{"formula": "B-niobium pentoxide", "sg": "C2/c", "case": "interstitial Fe", "xc": "HSE06", "nearest-neighbour Fe–O distance, charge state +6 [Å]": 1.78, "nearest-neighbour Fe–O distance, charge state +3 [Å]": 1.93, "nearest-neighbour Fe–O distance, charge state +2 [Å]": 1.96, "nearest-neighbour Fe–O distance, charge state +1 [Å]": 1.93, "nearest-neighbour Fe–O distance, charge state 0 [Å]": 1.94}
{"formula": "cubic dysprosium oxide (Dy₂O₃)", "sg": "Ia3̄", "case": "Fe-on-Dy substitution, at the 8a Wyckoff position with 6 O nearest neighbours, average distance 2.28 Å", "xc": "HSE06", "nearest-neighbour Fe–O distance, charge state +3 [Å]": 1.91, "iron displacement from the lattice site in the +3 charge state [Å]": 0.00, "nearest-neighbour Fe–O distance, charge state +2 [Å]": 1.91, "iron displacement from the lattice site in the +2 charge state [Å]": 0.00, "nearest-neighbour Fe–O distance, charge state +1 [Å]": 1.91, "iron displacement from the lattice site in the +1 charge state [Å]": 0.00}